With LAK, we obtain for CaMg2S3O12 in P63/m (remark: doubtful: it includes the strain energy of another functional's geometry) an E$_{form}$ of -2.30 eV/atom.
With rSCAN, we obtain for CsNiCl3 in P63/mmc (remark: doubtful: it includes the strain energy of another functional's geometry) an E$_{form}$ of -1.57 eV/atom.